Simulation summary

## (CH3)3CN(ads) on W(110)
rev-vdW-DF2 results
net Bader charge on the adsorbate: -0.96 e
work function change on adsorption (one adsorbate per 1.14 nm²): -0.59 eV
highest harmonic wavenumber of the adsorbate: 3010 cm-1